Relaxed structures from a DFT study of the reaction O-SiH3* + MeNH2 → O-SiH2(NHMe)* + H2 (co-reactant's ligand exchange; following O-H* + SiH3(NiPr2) → O-SiH3* + HNiPr2; the grafted Si is bonded to one O of the surface) on α-cristobalite SiO2(101) with 4.9 single silanols per nm²

They can include metastable forms, forms that only their symmetry keeps from distorting, and reference structures, such as a clean host or a free molecule. Many lattices were held, and may come from another functional. Learned potentials proposed many of the starting structures, and made any amorphous part.

A slab (1 C, 23 H, 1 N, 64 O and 33 Si atoms), relaxed in r2SCAN+rVV10 with the first 40 atoms held:
122
Lattice="12.8567 0 0 -2.0524 12.6918 0 0 0 27.5" pbc="T T F"
H 7.08 2.814 6
H 3.353 5.987 6
H -0.375 9.16 6
H 8.755 12.333 6
H 1.73 0.184 6.474
H 10.859 3.357 6.474
H 7.132 6.53 6.474
H 3.405 9.703 6.474
O 5.86 1.102 7.332
O 2.133 4.275 7.332
O 11.262 7.448 7.332
O 7.535 10.621 7.332
Si 6.589 2.542 7.355
Si 2.862 5.715 7.355
Si -0.866 8.888 7.355
Si 8.264 12.061 7.355
Si 2.254 0.294 7.843
O 9.266 0.518 7.774
Si 11.383 3.467 7.843
O 5.539 3.691 7.774
Si 7.656 6.64 7.843
O 1.812 6.864 7.774
Si 3.929 9.813 7.843
O 10.942 10.037 7.774
O 0 2.816 7.898
O 9.129 5.989 7.898
O 5.402 9.162 7.898
O 1.675 12.335 7.898
Si 5.232 0.017 8.345
O 2.383 1.84 8.29
Si 1.505 3.19 8.345
O 11.512 5.013 8.29
Si 10.634 6.363 8.345
O 7.785 8.186 8.29
Si 6.907 9.536 8.345
O 4.058 11.358 8.29
O 7.806 2.577 8.414
O 4.078 5.75 8.414
O 0.351 8.923 8.414
O 9.48 12.096 8.414
Si 10.776 11.238 8.846
Si 9.105 1.718 8.85
O 10.41 2.672 8.868
Si 5.379 4.894 8.854
O 6.682 5.848 8.867
Si 1.65 8.066 8.852
O 2.954 9.02 8.867
O -0.774 12.191 8.87
O 5.256 0.641 9.836
O 1.538 3.814 9.834
O 10.65 7.003 9.828
O 6.957 10.174 9.822
O 8.909 1.127 10.34
O 10.539 10.656 10.332
O 5.192 4.33 10.357
O 1.446 7.496 10.351
Si 4.642 0.393 11.307
O 0.145 2.144 11.306
Si 0.917 3.569 11.296
O 9.298 5.311 11.297
Si 10.033 6.753 11.297
O 5.519 8.512 11.257
Si 6.319 9.923 11.277
O 1.806 11.666 11.298
O -0.11 4.761 11.649
O 5.304 11.13 11.611
O 3.621 1.596 11.663
O 9 7.934 11.669
Si 11.097 10.816 11.839
Si 9.432 1.313 11.86
Si 5.728 4.523 11.876
Si 1.982 7.67 11.87
O -0.288 10.163 11.942
O 10.906 0.662 12.038
O 3.457 7.042 12.027
O 7.196 3.883 12.056
O 9.58 2.872 12.247
Si 12.439 1.049 12.346
O 5.837 6.081 12.286
O 2.099 9.229 12.298
Si 1.218 10.58 12.341
O -1.613 12.376 12.257
O 5.819 0.408 12.414
O 2.089 3.585 12.41
Si 8.733 4.246 12.384
O 11.231 6.793 12.386
Si 4.986 7.45 12.364
O 7.486 9.932 12.391
O 8.413 0.542 12.845
Si 3.429 2.753 12.783
O 4.705 3.731 12.848
Si -0.33 5.914 12.769
Si 8.802 9.082 12.805
O 10.095 10.057 12.847
Si 5.088 12.227 12.785
O 0.965 6.879 12.85
O -0.203 1.723 13.831
O 1.261 11.232 13.812
O 8.841 4.845 13.885
O 5.212 8.056 13.855
H 4.986 8.979 14.031
H 9.717 5.1 14.203
O -0.68 5.231 14.206
O 4.868 11.453 14.183
O 3.242 2.1 14.268
O 8.633 8.47 14.29
H -0.261 4.385 14.393
H 2.337 1.829 14.462
H 7.779 8.07 14.489
H 12.262 1.244 14.567
H 4.109 11.798 14.747
H 4.743 0.68 15.26
Si 1.439 11.43 15.41
N 2.815 12.449 15.675
H 0.175 12.022 15.919
H 1.722 10.155 16.103
H 5.911 10.079 16.175
H 5.912 9.492 16.634
H 6.431 0.264 17.001
C 3.366 12.547 17.036
H 3.43 11.548 17.474
H 4.814 0.483 17.699

A slab (1 C, 23 H, 1 N, 64 O and 33 Si atoms), relaxed in r2SCAN+rVV10 with the first 40 atoms held:
122
Lattice="12.8567 0 0 -2.0524 12.6918 0 0 0 27.5" pbc="T T F"
H 7.08 2.814 6
H 3.353 5.987 6
H -0.375 9.16 6
H 8.755 12.333 6
H 1.73 0.184 6.474
H 10.859 3.357 6.474
H 7.132 6.53 6.474
H 3.405 9.703 6.474
O 5.86 1.102 7.332
O 2.133 4.275 7.332
O 11.262 7.448 7.332
O 7.535 10.621 7.332
Si 6.589 2.542 7.355
Si 2.862 5.715 7.355
Si -0.866 8.888 7.355
Si 8.264 12.061 7.355
Si 2.254 0.294 7.843
O 9.266 0.518 7.774
Si 11.383 3.467 7.843
O 5.539 3.691 7.774
Si 7.656 6.64 7.843
O 1.812 6.864 7.774
Si 3.929 9.813 7.843
O 10.942 10.037 7.774
O 0 2.816 7.898
O 9.129 5.989 7.898
O 5.402 9.162 7.898
O 1.675 12.335 7.898
Si 5.232 0.017 8.345
O 2.383 1.84 8.29
Si 1.505 3.19 8.345
O 11.512 5.013 8.29
Si 10.634 6.363 8.345
O 7.785 8.186 8.29
Si 6.907 9.536 8.345
O 4.058 11.358 8.29
O 7.806 2.577 8.414
O 4.078 5.75 8.414
O 0.351 8.923 8.414
O 9.48 12.096 8.414
Si 9.106 1.719 8.845
Si 5.38 4.893 8.848
Si 10.773 11.237 8.846
O 10.41 2.673 8.867
O 6.68 5.85 8.866
Si 1.65 8.066 8.856
O 2.954 9.02 8.866
O -0.774 12.188 8.87
O 5.257 0.62 9.85
O 1.555 3.812 9.833
O 10.664 7.012 9.822
O 6.936 10.172 9.827
O 8.908 1.125 10.331
O 5.203 4.301 10.339
O 10.508 10.657 10.326
O 1.46 7.5 10.359
Si 4.657 0.364 11.326
O 0.188 2.117 11.293
Si 0.946 3.548 11.299
O 9.303 5.312 11.261
Si 10.049 6.747 11.289
O 5.514 8.527 11.295
Si 6.333 9.924 11.298
O 1.84 11.633 11.342
O 3.638 1.565 11.7
O -0.094 4.727 11.653
O 9.013 7.921 11.668
O 5.324 11.132 11.669
Si 9.483 1.327 11.828
Si 5.763 4.505 11.845
O -0.282 10.119 11.835
Si -1.746 10.791 11.819
Si 1.988 7.659 11.884
O 10.942 0.646 11.975
O 7.228 3.857 12.026
O 3.468 7.032 12.039
O 9.642 2.887 12.202
O 5.879 6.07 12.222
Si 12.472 1.022 12.33
O 2.095 9.21 12.34
O -1.586 12.346 12.252
O 5.836 0.391 12.444
O 2.124 3.571 12.408
Si 8.763 4.239 12.351
O 11.245 6.763 12.378
Si 5.005 7.416 12.36
O 7.517 9.927 12.391
Si 1.184 10.552 12.361
O 8.46 0.594 12.839
Si 3.468 2.755 12.789
O 4.739 3.741 12.833
Si -0.319 5.881 12.77
O 0.977 6.845 12.85
Si 8.829 9.068 12.807
O 10.125 10.033 12.846
Si 5.151 12.278 12.8
O -0.214 1.705 13.808
O 1.05 11.195 13.821
O 8.867 4.834 13.854
O 5.265 7.934 13.883
H 4.919 8.792 14.145
H 9.746 5.061 14.184
O -0.677 5.195 14.203
O 3.371 2.163 14.304
O 8.659 8.45 14.289
O 5.043 11.651 14.294
H -0.284 4.333 14.378
H 2.704 1.484 14.494
H 7.84 7.974 14.462
H 4.193 11.193 14.51
H 12.454 1.143 14.565
H 2.939 10.76 15.039
H 4.73 1.1 15.2
Si 1.647 11.58 15.33
H 0.576 12.67 15.491
H 5.906 0.082 15.753
N 4.925 0.342 15.868
H 1.293 10.8 16.551
C 4.659 0.856 17.23
H 3.588 1.034 17.325
H 5.196 1.79 17.403
H 4.966 0.11 17.962

A slab (1 C, 23 H, 1 N, 64 O and 33 Si atoms), relaxed in r2SCAN+rVV10 with the first 40 atoms held:
122
Lattice="12.8567 0 0 -2.0524 12.6918 0 0 0 27.5" pbc="T T F"
H 7.08 2.814 6
H 3.353 5.987 6
H -0.375 9.16 6
H 8.755 12.333 6
H 1.73 0.184 6.474
H 10.859 3.357 6.474
H 7.132 6.53 6.474
H 3.405 9.703 6.474
O 5.86 1.102 7.332
O 2.133 4.275 7.332
O 11.262 7.448 7.332
O 7.535 10.621 7.332
Si 6.589 2.542 7.355
Si 2.862 5.715 7.355
Si -0.866 8.888 7.355
Si 8.264 12.061 7.355
Si 2.254 0.295 7.843
O 9.267 0.518 7.773
Si 11.383 3.467 7.843
O 5.539 3.691 7.773
Si 7.656 6.64 7.843
O 1.812 6.864 7.773
Si 3.929 9.813 7.843
O 10.941 10.037 7.773
O 0 2.816 7.898
O 9.129 5.989 7.898
O 5.402 9.162 7.898
O 1.675 12.335 7.898
Si 5.232 0.017 8.345
O 2.383 1.84 8.29
Si 1.505 3.19 8.345
O 11.512 5.013 8.29
Si 10.634 6.363 8.345
O 7.785 8.186 8.29
Si 6.907 9.536 8.345
O 4.058 11.358 8.29
O 7.806 2.577 8.414
O 4.078 5.75 8.414
O 0.351 8.923 8.414
O 9.481 12.096 8.414
Si 10.776 11.238 8.848
Si 9.108 1.72 8.853
O 10.408 2.678 8.864
Si 5.379 4.893 8.854
O 6.681 5.849 8.864
Si 1.651 8.065 8.854
O 2.954 9.021 8.867
O -0.772 12.187 8.869
O 5.238 0.632 9.839
O 1.531 3.834 9.821
O 10.666 7.008 9.822
O 6.931 10.181 9.822
O 10.527 10.657 10.335
O 8.939 1.147 10.355
O 5.201 4.328 10.358
O 1.454 7.493 10.353
O 0.102 2.141 11.231
O 9.193 5.345 11.22
O 5.463 8.521 11.227
Si 4.593 0.424 11.306
Si 0.867 3.571 11.262
Si 9.988 6.757 11.257
Si 6.26 9.932 11.262
O 1.744 11.703 11.321
O 3.599 1.652 11.631
O -0.171 4.769 11.589
O 8.969 7.962 11.591
O 5.248 11.143 11.603
Si 9.42 1.372 11.887
Si 5.666 4.548 11.896
Si 1.922 7.693 11.891
Si 11.037 10.841 11.857
O -0.354 10.187 12.016
O 3.4 7.094 12.128
O 10.889 0.763 12.155
O 7.139 3.935 12.162
O 9.527 2.941 12.257
O 5.787 6.117 12.269
O 2.025 9.256 12.289
O -1.662 12.4 12.251
O 5.782 0.432 12.409
Si 12.448 1.107 12.379
O 2.017 3.609 12.392
Si 8.69 4.314 12.372
O 11.142 6.762 12.391
Si 4.942 7.488 12.37
O 7.419 9.941 12.391
Si 1.163 10.618 12.372
Si -0.394 5.89 12.738
Si 8.734 9.072 12.748
O 8.358 0.605 12.833
Si 3.343 2.765 12.798
O 0.877 6.887 12.831
O 10.007 10.069 12.841
Si 5.061 12.266 12.756
O 4.621 3.774 12.852
O -0.145 1.784 13.838
O 8.931 5.008 13.831
O 5.14 8.197 13.828
O 1.279 11.254 13.849
H 0.767 1.736 14.169
O 3.043 2.091 14.224
H 9.845 4.974 14.153
O -0.75 5.165 14.154
H 6.047 8.206 14.166
O 8.388 8.335 14.159
H 4.788 10.613 14.237
O 4.883 11.573 14.215
H -0.356 4.3 14.318
H 8.714 7.434 14.277
H 3.895 1.769 14.72
H 5.97 1.947 14.701
H 5.586 0.451 15.201
H -0.748 12.094 15.177
N 5.341 1.432 15.315
Si 0.509 11.322 15.296
H 0.199 9.95 15.765
H 1.416 11.98 16.26
C 5.537 1.858 16.706
H 5.283 2.915 16.798
H 6.561 1.71 17.065
H 4.86 1.293 17.348

A slab (1 C, 23 H, 1 N, 64 O and 33 Si atoms), relaxed in r2SCAN+rVV10 with the first 40 atoms held:
122
Lattice="12.8567 0 0 -2.0524 12.6918 0 0 0 27.5" pbc="T T F"
H 7.08 2.814 6
H 3.353 5.987 6
H -0.375 9.16 6
H 8.755 12.333 6
H 1.73 0.184 6.474
H 10.859 3.357 6.474
H 7.132 6.53 6.474
H 3.405 9.703 6.474
O 5.86 1.102 7.332
O 2.133 4.275 7.332
O 11.262 7.448 7.332
O 7.535 10.621 7.332
Si 6.589 2.542 7.355
Si 2.862 5.715 7.355
Si -0.866 8.888 7.355
Si 8.264 12.061 7.355
Si 2.254 0.295 7.843
O 9.267 0.518 7.773
Si 11.383 3.467 7.843
O 5.539 3.691 7.773
Si 7.656 6.64 7.843
O 1.812 6.864 7.773
Si 3.929 9.813 7.843
O 10.941 10.037 7.773
O 0 2.816 7.898
O 9.129 5.989 7.898
O 5.402 9.162 7.898
O 1.675 12.335 7.898
Si 5.232 0.017 8.345
O 2.383 1.84 8.29
Si 1.505 3.19 8.345
O 11.512 5.013 8.29
Si 10.634 6.363 8.345
O 7.785 8.186 8.29
Si 6.907 9.536 8.345
O 4.058 11.358 8.29
O 7.806 2.577 8.414
O 4.078 5.75 8.414
O 0.351 8.923 8.414
O 9.481 12.096 8.414
Si 9.102 1.719 8.849
Si 5.381 4.895 8.848
O 10.408 2.67 8.866
O 6.681 5.852 8.864
Si 1.65 8.064 8.856
O 2.953 9.021 8.868
Si 10.776 11.241 8.853
O -0.769 12.185 8.868
O 1.568 3.806 9.834
O 10.676 7.007 9.823
O 6.94 10.181 9.821
O 5.243 0.607 9.851
O 8.853 1.15 10.336
O 5.212 4.326 10.348
O 1.454 7.483 10.354
O 10.535 10.697 10.357
O 0.111 2.104 11.202
O 9.241 5.308 11.211
O 5.444 8.525 11.2
Si 4.614 0.401 11.322
Si 0.892 3.519 11.269
Si 10.021 6.727 11.264
Si 6.258 9.926 11.254
O 1.74 11.694 11.363
O 3.631 1.639 11.643
O -0.137 4.73 11.575
O 8.992 7.923 11.613
O 5.255 11.138 11.602
Si 9.397 1.334 11.849
Si 5.704 4.562 11.872
Si 1.921 7.661 11.896
Si 11.023 10.871 11.889
O 10.862 0.681 11.966
O -0.366 10.219 12.047
O 7.167 3.937 12.134
O 3.41 7.082 12.125
O 9.542 2.894 12.248
O 5.821 6.132 12.239
Si 4.951 7.488 12.349
O 2.001 9.224 12.305
O 5.786 0.411 12.439
Si 12.37 1.122 12.36
O 2.026 3.537 12.428
Si 8.725 4.28 12.36
O 11.18 6.723 12.393
O 7.412 9.898 12.388
Si 1.159 10.597 12.399
O -1.703 12.413 12.361
Si -0.37 5.828 12.742
O 8.373 0.571 12.838
Si 3.403 2.772 12.783
O 4.642 3.812 12.828
O 0.897 6.836 12.842
Si 8.736 9.045 12.751
O 9.993 10.06 12.848
Si 5.067 12.243 12.777
O 12.479 1.891 13.769
O 8.967 4.976 13.818
O 5.168 8.195 13.807
O 1.28 11.191 13.902
H 9.878 4.925 14.147
O -0.713 5.054 14.133
H 6.074 8.165 14.148
H -0.465 4.115 14.169
O 8.4 8.32 14.173
H 4.951 10.554 14.231
O 4.868 11.515 14.211
O 3.232 2.104 14.257
H 8.719 7.416 14.285
H 0.154 1.37 14.504
H 4.05 1.794 14.659
H 1.695 0.075 14.847
H 10.469 11.507 15.079
H 2.893 9.715 15.272
N 0.952 0.427 15.446
Si 1.841 10.746 15.384
C 10.899 12.031 15.935
H 2.349 11.962 16.057
H 1.401 0.925 16.206
H 0.709 10.2 16.171
H 10.076 12.456 16.514
H -1.43 11.302 16.556

A slab (1 C, 23 H, 1 N, 64 O and 33 Si atoms), relaxed in r2SCAN+rVV10 with the first 40 atoms held:
122
Lattice="12.8567 0 0 -2.0524 12.6918 0 0 0 27.5" pbc="T T F"
H 7.08 2.814 6
H 3.353 5.987 6
H -0.375 9.16 6
H 8.755 12.333 6
H 1.73 0.184 6.474
H 10.859 3.357 6.474
H 7.132 6.53 6.474
H 3.405 9.703 6.474
O 5.86 1.102 7.332
O 2.133 4.275 7.332
O 11.262 7.448 7.332
O 7.535 10.621 7.332
Si 6.589 2.542 7.355
Si 2.862 5.715 7.355
Si -0.866 8.888 7.355
Si 8.264 12.061 7.355
Si 2.254 0.295 7.843
O 9.267 0.518 7.773
Si 11.383 3.467 7.843
O 5.539 3.691 7.773
Si 7.656 6.64 7.843
O 1.812 6.864 7.773
Si 3.929 9.813 7.843
O 10.941 10.037 7.773
O 0 2.816 7.898
O 9.129 5.989 7.898
O 5.402 9.162 7.898
O 1.675 12.335 7.898
Si 5.232 0.017 8.345
O 2.383 1.84 8.29
Si 1.505 3.19 8.345
O 11.512 5.013 8.29
Si 10.634 6.363 8.345
O 7.785 8.186 8.29
Si 6.907 9.536 8.345
O 4.058 11.358 8.29
O 7.806 2.577 8.414
O 4.078 5.75 8.414
O 0.351 8.923 8.414
O 9.481 12.096 8.414
Si 10.775 11.236 8.847
Si 9.106 1.719 8.852
O 10.409 2.674 8.865
Si 5.382 4.894 8.851
O 6.681 5.852 8.865
Si 1.652 8.067 8.853
O 2.953 9.023 8.865
O -0.774 12.188 8.868
O 5.246 0.636 9.841
O 1.508 3.814 9.835
O 10.666 7.02 9.813
O 6.937 10.185 9.819
O 8.911 1.139 10.346
O 10.53 10.636 10.325
O 5.216 4.325 10.357
O 1.477 7.496 10.356
O 9.23 5.334 11.217
O 5.455 8.54 11.224
Si 4.601 0.412 11.301
O 0.095 2.17 11.321
Si 0.853 3.601 11.295
Si 9.996 6.762 11.251
Si 6.262 9.946 11.258
O 1.721 11.712 11.294
O 3.613 1.647 11.646
O -0.149 4.82 11.627
O 8.952 7.953 11.575
O 5.254 11.16 11.59
Si 11.044 10.826 11.845
Si 9.409 1.348 11.875
Si 5.711 4.563 11.882
Si 1.943 7.711 11.892
O -0.343 10.175 11.999
O 10.87 0.705 12.097
O 9.547 2.915 12.24
O 7.176 3.951 12.156
O 5.814 6.132 12.245
O 3.417 7.102 12.159
O -1.658 12.389 12.213
O 2.058 9.278 12.277
O 5.758 0.41 12.433
Si 12.412 1.07 12.393
O 2.047 3.635 12.397
Si 8.736 4.301 12.373
O 11.149 6.802 12.377
Si 4.964 7.499 12.369
O 7.417 9.941 12.391
Si 1.165 10.62 12.354
Si 8.733 9.064 12.734
O 8.346 0.598 12.834
Si 3.382 2.803 12.751
O 4.652 3.799 12.842
Si -0.395 5.944 12.786
O 0.9 6.931 12.847
O 10.013 10.052 12.827
Si 5.051 12.258 12.769
O 9 4.987 13.828
O 5.196 8.185 13.833
O 1.246 11.268 13.823
O 12.575 1.633 13.904
O 8.381 8.324 14.144
H 0.62 1.747 14.227
O 3.05 2.171 14.223
H 9.91 4.925 14.164
O -0.716 5.289 14.216
H 6.112 8.171 14.151
H 4.972 10.568 14.232
O 4.838 11.523 14.198
H 8.752 7.444 14.281
H 3.699 1.579 14.624
H 0.111 4.962 14.725
H 2.162 5.385 14.875
H 2.004 3.814 15.247
N 1.589 4.729 15.401
Si 1.715 11.447 15.371
H 4.462 0.063 15.511
H 2.621 10.359 15.794
H 0.508 11.469 16.229
C 1.604 5.072 16.828
H 1.133 6.047 16.968
H 2.609 5.106 17.261
H 1.014 4.336 17.376

A slab (1 C, 23 H, 1 N, 64 O and 33 Si atoms), relaxed in r2SCAN+rVV10 with the first 40 atoms held:
122
Lattice="12.8567 0 0 -2.0524 12.6918 0 0 0 27.5" pbc="T T F"
H 7.08 2.814 6
H 3.353 5.987 6
H -0.375 9.16 6
H 8.755 12.333 6
H 1.73 0.184 6.474
H 10.859 3.357 6.474
H 7.132 6.53 6.474
H 3.405 9.703 6.474
O 5.86 1.102 7.332
O 2.133 4.275 7.332
O 11.262 7.448 7.332
O 7.535 10.621 7.332
Si 6.589 2.542 7.355
Si 2.862 5.715 7.355
Si -0.866 8.888 7.355
Si 8.264 12.061 7.355
Si 2.254 0.294 7.843
O 9.266 0.518 7.774
Si 11.383 3.467 7.843
O 5.539 3.691 7.774
Si 7.656 6.64 7.843
O 1.812 6.864 7.774
Si 3.929 9.813 7.843
O 10.942 10.037 7.774
O 0 2.816 7.898
O 9.129 5.989 7.898
O 5.402 9.162 7.898
O 1.675 12.335 7.898
Si 5.232 0.017 8.345
O 2.383 1.84 8.29
Si 1.505 3.19 8.345
O 11.512 5.013 8.29
Si 10.634 6.363 8.345
O 7.785 8.186 8.29
Si 6.907 9.536 8.345
O 4.058 11.358 8.29
O 7.806 2.577 8.414
O 4.078 5.75 8.414
O 0.351 8.923 8.414
O 9.48 12.096 8.414
Si 10.775 11.238 8.847
Si 9.109 1.72 8.854
O 10.408 2.679 8.865
Si 5.379 4.893 8.855
O 6.681 5.849 8.865
Si 1.651 8.065 8.854
O 2.954 9.022 8.867
O -0.772 12.186 8.87
O 5.236 0.63 9.841
O 1.53 3.836 9.82
O 10.666 7.007 9.823
O 6.935 10.183 9.822
O 10.518 10.657 10.332
O 8.949 1.145 10.357
O 5.198 4.33 10.359
O 1.457 7.492 10.353
O 0.121 2.135 11.24
O 9.201 5.337 11.223
O 5.472 8.517 11.223
Si 4.598 0.426 11.311
Si 0.875 3.572 11.265
Si 9.991 6.751 11.259
Si 6.265 9.93 11.261
O 1.746 11.705 11.334
O 3.608 1.653 11.645
O -0.171 4.763 11.595
O 8.968 7.953 11.594
O 5.25 11.136 11.606
Si 9.432 1.365 11.89
Si 5.668 4.547 11.896
Si 1.927 7.691 11.891
Si 11.039 10.832 11.851
O -0.352 10.173 11.989
O 3.407 7.095 12.128
O 10.904 0.764 12.162
O 7.14 3.93 12.15
O 9.528 2.933 12.264
O 5.795 6.116 12.27
O 2.029 9.254 12.292
O -1.652 12.387 12.257
O 5.79 0.431 12.409
Si 12.465 1.101 12.388
O 2.029 3.622 12.388
Si 8.69 4.306 12.372
O 11.146 6.76 12.393
Si 4.949 7.487 12.368
O 7.424 9.94 12.39
Si 1.157 10.61 12.367
Si -0.39 5.889 12.741
Si 8.737 9.067 12.748
O 8.374 0.587 12.832
Si 3.349 2.771 12.806
O 0.883 6.885 12.831
O 10.013 10.059 12.839
Si 5.066 12.263 12.756
O 4.623 3.781 12.856
O -0.118 1.766 13.849
O 8.923 5.001 13.833
O 5.151 8.2 13.824
O 1.238 11.235 13.855
H 0.806 1.748 14.153
O 3.009 2.108 14.226
H 9.833 4.959 14.162
O -0.743 5.175 14.163
H 6.059 8.199 14.163
O 8.389 8.335 14.162
H 4.827 10.604 14.236
O 4.867 11.569 14.213
H -0.324 4.326 14.348
H 8.716 7.435 14.282
H 6.342 2.147 14.378
H 3.762 1.63 14.756
H 5.311 0.13 15.162
Si 0.456 11.153 15.295
C 6.105 1.998 15.433
H -0.339 9.905 15.373
N 5.005 1.024 15.543
H -0.435 12.324 15.456
H 5.779 2.96 15.834
H 7.015 1.681 15.952
H 1.476 11.161 16.369
H 4.785 0.859 16.52

A slab (18 H, 64 O and 33 Si atoms), relaxed in r2SCAN+rVV10 with the first 40 atoms held:
115
Lattice="12.8567 0 0 -2.0524 12.6918 0 0 0 27.5" pbc="T T F"
H 7.08 2.814 6
H 3.353 5.987 6
H -0.375 9.16 6
H 8.755 12.333 6
H 1.73 0.184 6.474
H 10.859 3.357 6.474
H 7.132 6.53 6.474
H 3.405 9.703 6.474
O 5.86 1.102 7.332
O 2.133 4.275 7.332
O 11.262 7.448 7.332
O 7.535 10.621 7.332
Si 6.589 2.542 7.355
Si 2.862 5.715 7.355
Si -0.866 8.888 7.355
Si 8.264 12.061 7.355
Si 2.254 0.294 7.843
O 9.266 0.518 7.774
Si 11.383 3.467 7.843
O 5.539 3.691 7.774
Si 7.656 6.64 7.843
O 1.812 6.864 7.774
Si 3.929 9.813 7.843
O 10.942 10.037 7.774
O 0 2.816 7.898
O 9.129 5.989 7.898
O 5.402 9.162 7.898
O 1.675 12.335 7.898
Si 5.232 0.017 8.345
O 2.383 1.84 8.29
Si 1.505 3.19 8.345
O 11.512 5.013 8.29
Si 10.634 6.363 8.345
O 7.785 8.186 8.29
Si 6.907 9.536 8.345
O 4.058 11.358 8.29
O 7.806 2.577 8.414
O 4.078 5.75 8.414
O 0.351 8.923 8.414
O 9.48 12.096 8.414
Si 9.105 1.719 8.849
Si 10.777 11.238 8.846
O 10.41 2.672 8.868
Si 5.379 4.893 8.855
O 6.682 5.848 8.866
Si 1.649 8.066 8.852
O 2.954 9.019 8.867
O -0.774 12.192 8.869
O 5.258 0.645 9.835
O 1.538 3.813 9.832
O 10.653 7.006 9.826
O 6.955 10.171 9.824
O 8.909 1.127 10.339
O 10.545 10.655 10.332
O 5.191 4.329 10.358
O 1.441 7.499 10.35
Si 4.635 0.39 11.301
O 0.146 2.146 11.311
Si 0.921 3.57 11.297
O 9.3 5.305 11.281
Si 10.035 6.747 11.293
O 5.531 8.491 11.254
Si 6.328 9.9 11.28
O 1.809 11.657 11.271
O -0.105 4.764 11.644
O 5.301 11.098 11.627
O 3.617 1.587 11.67
O 8.998 7.925 11.665
Si 11.102 10.817 11.839
Si 9.437 1.317 11.857
Si 5.725 4.511 11.88
Si 1.98 7.671 11.868
O 10.906 0.66 12.04
O 7.198 3.88 12.049
O 3.454 7.038 12.014
O -0.283 10.168 11.951
O 9.582 2.873 12.248
O 5.831 6.068 12.3
O 2.104 9.229 12.295
Si 1.227 10.586 12.335
O -1.613 12.377 12.255
O 5.818 0.39 12.408
Si 12.441 1.05 12.351
O 2.097 3.591 12.403
Si 8.734 4.248 12.377
O 11.229 6.787 12.382
Si 4.982 7.437 12.363
O 7.491 9.917 12.397
O 8.409 0.544 12.838
Si 3.424 2.743 12.797
O 4.709 3.712 12.85
Si -0.328 5.913 12.767
O 0.964 6.882 12.849
Si 8.814 9.071 12.805
O 10.097 10.056 12.842
Si 5.093 12.228 12.759
O -0.206 1.719 13.837
O 1.304 11.26 13.79
O 8.847 4.861 13.872
O 5.192 8.052 13.853
H 4.979 8.98 14.012
H 9.728 5.08 14.203
O -0.685 5.233 14.203
O 4.904 11.411 14.157
O 3.218 2.099 14.273
O 8.668 8.457 14.291
H -0.224 4.419 14.428
H 2.312 1.838 14.473
H 7.875 7.942 14.474
H 12.264 1.24 14.576
H 4.506 11.872 14.901
Si 1.36 11.538 15.388
H 2.587 12.304 15.717
H 0.178 12.338 15.788
H 1.369 10.257 16.13

A slab (18 H, 64 O and 33 Si atoms), relaxed in r2SCAN+rVV10 with the first 40 atoms held:
115
Lattice="12.8567 0 0 -2.0524 12.6918 0 0 0 27.5" pbc="T T F"
H 7.08 2.814 6
H 3.353 5.987 6
H -0.375 9.16 6
H 8.755 12.333 6
H 1.73 0.184 6.474
H 10.859 3.357 6.474
H 7.132 6.53 6.474
H 3.405 9.703 6.474
O 5.86 1.102 7.332
O 2.133 4.275 7.332
O 11.262 7.448 7.332
O 7.535 10.621 7.332
Si 6.589 2.542 7.355
Si 2.862 5.715 7.355
Si -0.866 8.888 7.355
Si 8.264 12.061 7.355
Si 2.254 0.294 7.843
O 9.266 0.518 7.774
Si 11.383 3.467 7.843
O 5.539 3.691 7.774
Si 7.656 6.64 7.843
O 1.812 6.864 7.774
Si 3.929 9.813 7.843
O 10.942 10.037 7.774
O 0 2.816 7.898
O 9.129 5.989 7.898
O 5.402 9.162 7.898
O 1.675 12.335 7.898
Si 5.232 0.017 8.345
O 2.383 1.84 8.29
Si 1.505 3.19 8.345
O 11.512 5.013 8.29
Si 10.634 6.363 8.345
O 7.785 8.186 8.29
Si 6.907 9.536 8.345
O 4.058 11.358 8.29
O 7.806 2.577 8.414
O 4.078 5.75 8.414
O 0.351 8.923 8.414
O 9.48 12.096 8.414
Si 10.774 11.238 8.848
Si 9.108 1.719 8.853
O 10.41 2.675 8.865
Si 5.38 4.894 8.852
O 6.682 5.85 8.865
Si 1.65 8.065 8.854
O 2.953 9.021 8.867
O -0.772 12.186 8.87
O 5.248 0.622 9.845
O 1.535 3.818 9.831
O 10.674 7.014 9.818
O 6.931 10.183 9.821
O 10.514 10.662 10.334
O 8.927 1.148 10.352
O 5.2 4.327 10.354
O 1.454 7.49 10.353
O 0.13 2.108 11.249
O 9.236 5.318 11.204
O 5.473 8.518 11.226
Si 4.62 0.392 11.314
Si 0.881 3.544 11.276
Si 10.005 6.742 11.255
Si 6.267 9.932 11.266
O 1.755 11.68 11.319
O -0.157 4.734 11.62
O 8.97 7.929 11.598
O 5.257 11.139 11.616
O 3.621 1.618 11.652
Si 9.421 1.355 11.882
Si 5.697 4.549 11.881
Si 1.934 7.677 11.889
Si 11.039 10.815 11.853
O -0.349 10.159 11.971
O 10.891 0.729 12.111
O 7.167 3.931 12.122
O 3.415 7.079 12.111
O 9.551 2.921 12.262
O 5.809 6.115 12.262
O 2.03 9.237 12.303
O -1.656 12.367 12.283
O 5.783 0.398 12.436
Si 12.441 1.072 12.379
O 2.04 3.579 12.406
Si 8.717 4.297 12.359
O 11.167 6.754 12.381
Si 4.954 7.481 12.365
O 7.435 9.928 12.384
Si 1.158 10.595 12.359
Si -0.382 5.878 12.748
O 8.368 0.595 12.836
Si 3.388 2.766 12.772
O 4.651 3.772 12.84
O 0.899 6.862 12.832
Si 8.738 9.047 12.751
O 10.022 10.031 12.838
Si 5.076 12.249 12.79
O -0.201 1.75 13.847
O 8.941 5.009 13.811
O 5.134 8.18 13.827
O 1.225 11.239 13.838
H 0.681 1.653 14.231
O 3.07 2.115 14.23
H 9.845 4.961 14.158
O -0.749 5.18 14.175
H 6.037 8.203 14.176
O 8.387 8.318 14.163
O 4.943 11.548 14.24
H 8.698 7.411 14.28
H 4.768 10.601 14.264
H -0.352 4.323 14.366
H 3.762 1.59 14.643
H -0.303 9.832 15.345
Si 0.492 11.081 15.301
H -0.399 12.245 15.515
H 1.538 11.066 16.345
